{"compound": "ordered Mg0.25Hg0.25Zn0.5S", "space_group": "I-42m", "method": "r2SCAN meta-GGA", "crystallographic density Dx [g/cc]": 4.62, "energy relative to competing phases [meV atom⁻¹]": 30, "cohesive energy Ec [eV/atom]": 3.04}